First-principles data

| compound | case | method | remark | result |
|---|---|---|---|---|
| a-In–Ga–Zn–O with cation ratio In:Ga:Zn = 1:3:6 | O atom (bonded to 1 In, 1 Ga and 1 Zn; 2.90 Å from the defect) at an O vacancy holding one H (charge -1; as H on metal; the missing O was bonded to 1 In, 1 Ga and 2 Zn; nearest metals Zn at 1.9 Å, Zn at 2.0 Å, Ga at 2.0 Å, In at 2.2 Å and Zn at 2.8 Å) | r²SCAN | such values missed their lab check; a learned potential made the glass; it may ionize in a larger cell; metals trap two of the electrons, and in HSE06 such forms are almost never as stable as charge +1 | oxygen-17 quadrupolar coupling C_Q 5.04 MHz; quadrupole asymmetry parameter η 0.34 |
| amorphous In-Ga-Zn oxide (In:Ga:Zn = 2:1:2) | O atom (bonded to 1 In, 1 Ga and 2 Zn; to 1 Ga and 2 Zn without the defect; 3.94 Å from the defect) at interstitial H (charge -1; as H on metal; nearest metals Zn at 1.7 Å, Ga at 2.0 Å, Zn at 2.0 Å, Ga at 3.1 Å and Zn at 3.2 Å) | HSE06 on r2SCAN geometries | such values missed their lab check; a learned potential made the glass; usually not the lowest form at this charge | oxygen-17 quadrupolar coupling C_Q 1.78 MHz |
| a-In–Ga–Zn–O with cation ratio In:Ga:Zn = 3:2:1 | O atom (bonded to 1 In, 1 Ga and 1 Zn; 1.48 Å from the defect) at interstitial H (charge -1; as a hydroxyl; nearest metals Ga at 2.3 Å, Zn at 2.6 Å, In at 2.7 Å, Ga at 2.7 Å and Ga at 3.0 Å) | HSE06 on r2SCAN geometries | such values missed their lab check; a learned potential made the glass; it may ionize in a larger cell; metals trap two of the electrons, and in HSE06 such forms are almost never as stable as charge +1; the sign means little, as η is near 1 | oxygen-17 quadrupolar coupling C_Q -2.90 MHz |
| amorphous In-Ga oxide (In:Ga = 2:1) | O atom (bonded to 3 In and 1 Ga; 3.55 Å from the defect) at interstitial H (charge -1; as a hydroxyl; nearest metals In at 2.4 Å, In at 2.5 Å, In at 2.5 Å, In at 2.9 Å and Ga at 3.2 Å) | HSE06 on r2SCAN geometries | such values missed their lab check; a learned potential made the glass; it may ionize in a larger cell; metals trap two of the electrons, and in HSE06 such forms are almost never as stable as charge +1; includes a lasting rearrangement of the glass | oxygen-17 quadrupolar coupling C_Q 3.07 MHz |
| non-crystalline Ga-Zn oxide of metal composition Ga:Zn = 1:1 | O atom (bonded to 2 Ga and 2 Zn; 3.24 Å from the defect) at an O vacancy holding two H (charge +2; as one H on metal and a hydroxyl; the missing O was bonded to 2 Ga and 1 Zn; nearest metals Ga at 1.8 Å, Zn at 2.2 Å, Ga at 2.9 Å, Zn at 3.1 Å and Ga at 3.2 Å) | HSE06 on r2SCAN geometries | such values missed their lab check; a learned potential made the glass; the sign means little, as η is near 1 | oxygen-17 quadrupolar coupling C_Q 4.06 MHz |
| non-crystalline In-Zn oxide of metal composition In:Zn = 1:2 | O atom (bonded to 2 In and 2 Zn; 2.94 Å from the defect) at an O vacancy (charge +2; the missing O was bonded to 2 In and 2 Zn; nearest metals In at 2.2 Å, Zn at 2.2 Å, In at 2.3 Å, Zn at 2.8 Å and Zn at 3.4 Å) | HSE06 on r2SCAN geometries | such values missed their lab check; a learned potential made the glass | oxygen-17 quadrupolar coupling C_Q -3.49 MHz |
| a-In–Ga–Zn–O with cation ratio In:Ga:Zn = 4:1:1 | O atom (bonded to 2 In and 2 Zn; 2.76 Å from the defect) at interstitial H (charge -1; as H on metal; nearest metals In at 1.8 Å, In at 2.1 Å, Zn at 3.0 Å, In at 3.1 Å and In at 3.4 Å) | r²SCAN | such values missed their lab check; a learned potential made the glass; usually not the lowest form at this charge | oxygen-17 quadrupolar coupling C_Q 0.94 MHz; quadrupole asymmetry parameter η 0.38 |
| amorphous In-Zn oxide (In:Zn = 2:1) | O atom (bonded to 3 In and 1 Zn; 3.73 Å from the defect) at interstitial H (charge -1; as a hydroxyl; nearest metals In at 2.5 Å, Zn at 2.5 Å, In at 2.6 Å, In at 2.7 Å and In at 3.0 Å) | r²SCAN | such values missed their lab check; a learned potential made the glass; it may ionize in a larger cell; metals trap two of the electrons, and in HSE06 such forms are almost never as stable as charge +1 | oxygen-17 quadrupolar coupling C_Q 2.37 MHz; quadrupole asymmetry parameter η 0.38 |
| amorphous In-Zn oxide (In:Zn = 1:3) | O atom (bonded to 1 In and 3 Zn; 2.56 Å from the defect) at an O vacancy holding one H (charge -1; as H on metal; the missing O was bonded to 1 In and 3 Zn; nearest metals In at 1.7 Å, Zn at 1.9 Å, Zn at 2.0 Å, Zn at 2.2 Å and Zn at 3.1 Å) | r²SCAN | such values missed their lab check; a learned potential made the glass; it may ionize in a larger cell; metals trap two of the electrons, and in HSE06 such forms are almost never as stable as charge +1 | oxygen-17 quadrupolar coupling C_Q -1.48 MHz; quadrupole asymmetry parameter η 0.59 |
| non-crystalline In-Ga oxide of metal composition In:Ga = 1:5 | O atom (bonded to 3 Ga; 3.97 Å from the defect) at an O vacancy holding two H (charge +2; as one H on metal and a hydroxyl; the missing O was bonded to 3 Ga; nearest metals Ga at 1.9 Å, Ga at 1.9 Å, Ga at 3.1 Å, Ga at 3.8 Å and Ga at 3.9 Å) | HSE06 on r2SCAN geometries | such values missed their lab check; a learned potential made the glass | oxygen-17 quadrupolar coupling C_Q 7.09 MHz |
| non-crystalline Ga-Zn oxide of metal composition Ga:Zn = 5:1 | O atom (of a hydroxyl; neighbours Ga at 1.90 Å (which has 4 O), Ga at 1.90 Å (4 O); H at 0.969 Å; 0.97 Å from the defect) at interstitial H (charge +1; as a hydroxyl; nearest metals Ga at 2.5 Å, Ga at 2.5 Å, Ga at 2.8 Å, Zn at 3.1 Å and Zn at 3.3 Å) | r²SCAN | such values missed their lab check; a learned potential made the glass | oxygen-17 quadrupolar coupling C_Q 7.59 MHz; quadrupole asymmetry parameter η 0.69 |
| underdense amorphous InGaZnO4 of density 5.24 g/cm³ | O atom (bonded to 1 In, 1 Ga and 1 Zn; to 1 In, 1 Ga and 2 Zn without the defect; 3.38 Å from the defect) at interstitial H (charge +1; as a hydroxyl; nearest metals Zn at 2.4 Å, Zn at 2.4 Å, Zn at 2.7 Å, In at 2.8 Å and Ga at 2.9 Å) | HSE06 on r2SCAN geometries | such values missed their lab check; a learned potential made the glass; includes a lasting rearrangement of the glass; the sign means little, as η is near 1 | oxygen-17 quadrupolar coupling C_Q 4.88 MHz |